rock-salt thulium monotelluride (explicit 4f valence electrons) was studied in BLYP, where its calculated band gap E_g equals 0.0 eV. Experiment gives it a band gap of 0.35 eV (optical).